Computed values

When the band of the O-H stretch of weakly hydrogen-bonded OH bonded to Si (the higher in wavenumber of 2 such; 2 modes per cell) at the reacting site before the step O-SiMe3* + Si2Cl6 → O-Si(SiCl3)Cl2* + SiMe3Cl (earlier: SiMe3(NMe2) binds at O-H and loses NMe2 as HNMe2; SiCl3 = trichlorosilyl) on (101)-oriented alpha-cristobalite SiO2 with 4.9 Q3 Si-OH surface sites per nm² (1.6 nm² surface cell) is calculated with r2SCAN+rVV10 (remark: such values missed their lab check in r2SCAN+rVV10), the minimum harmonic wavenumber among the band's modes is 3743 1/cm and the ν̃_harm of the band's highest-wavenumber component is 3760 1/cm.